compound; space group; method; result
trigonal Al6TeSe2S3; P3m1; MACE-MPA-0+D3(BJ) (machine-learned potential); "shear modulus (Hill average) 16.81 GPa; Young's modulus (Hill average) 43.10 GPa; elastic constant C11 76.13 GPa; elastic constant C12 25.38 GPa; elastic constant C13 17.41 GPa; elastic constant C33 40.56 GPa"
trigonal In3AlNP3; P3m1; GFN1-xTB (tight binding); "shear modulus (Hill average) 23.71 GPa; Young's modulus (Hill average) 63.75 GPa; elastic constant C11 106.7 GPa; elastic constant C12 53.68 GPa; elastic constant C13 43.61 GPa; elastic constant C33 119.5 GPa"
monoclinic Ba3Zn6Al3SiGe2; C2; PET-OMat-S (machine-learned potential); "shear modulus (Hill average) 33.70 GPa; Young's modulus (Hill average) 82.33 GPa; Poisson's ratio (Hill average) 0.222; longitudinal speed of sound in a polycrystal 4.224 km/s; transverse speed of sound in a polycrystal 2.526 km/s; elastic Debye temperature 296.2 K"
tetragonal FePt4Ni4; I4/mmm; MACE-MPA-0 (machine-learned potential); "shear modulus (Hill average) 89.32 GPa; Young's modulus (Hill average) 236.8 GPa; elastic constant C11 346.0 GPa; elastic constant C12 141.0 GPa; elastic constant C13 187.4 GPa; elastic constant C33 310.3 GPa"